bare Si(100), with buckled dimers (p(2×2)) versus amorphous Si2N2O with 1.7 NH2, 3.4 OH and 3.4 NH per nm², initial uptake of B2H6 with no inhibitor, precursor at 10 Pa; transition-state theory on HSE06-D3(BJ)//r2SCAN+rVV10 (no better than guessing on published processes) (remark: r2SCAN+rVV10 missed its lab check on sticking probabilities; first steps on ideal surfaces, not a film's selectivity; one patch of a glass that a learned potential made; the limits are for a further step that takes 1 s or no time; the slab has a lower form; this approach missed its lab check on selectivity; uptake on Si2N2O may be too low; uptake on bare Si may be too low); lower bound on log10 of the uptake rate on bare silicon relative to Si₂N₂O at 400 °C 5.1; lower bound on log10 of the uptake rate on bare silicon relative to Si₂N₂O at 500 °C 2.8; lower bound on log10 of the uptake rate on bare silicon relative to Si₂N₂O at 600 °C 1.0; upper limit of the log10 uptake rate ratio, bare Si vs. Si₂N₂O, at 400 °C 6.5; upper limit of the log10 uptake rate ratio, bare Si vs. Si₂N₂O, at 500 °C 5.6; upper limit of the log10 uptake rate ratio, bare Si vs. Si₂N₂O, at 600 °C 5.0